First-principles data

Q: What does DFT (PBEsol) give for the (100) surface of ScBiO3 [Pnma] (11.7 Å film)?
A: The ionization energy is 5.60 eV.